DFT results

formula  symmetry  case  theory  remark  highest zone-center phonon [cm⁻¹]
AuCd-type MoPt  -  (010) biaxial strain, ε = -2.4%  DFT-r2SCAN  without LO-TO splitting  242
yttrium tin selenide Y2SnSe4  C2/m  -  DFT-r2SCAN  without LO-TO splitting  206